First-principles data

CsCl-type iron rhodium by r²SCAN → bulk modulus K 215 GPa
ordered Cs₀.₅K₀.₅OH in #140 by r²SCAN+rVV10 → bulk modulus K 25 GPa
CdK₄P₂ in #166 by r²SCAN → bulk modulus K 18 GPa
MnFeGa in P63/mmc by r²SCAN → bulk modulus K 147 GPa
MnTi₃ in #71 by r²SCAN → bulk modulus K 144 GPa
dolomite-type SrSnB₂O₆ in #148 by r²SCAN → bulk modulus K 118 GPa
SrLaFeO4 in I4mm by r²SCAN+U → bulk modulus K 151 GPa
V₂NH in #166 by r²SCAN → bulk modulus K 272 GPa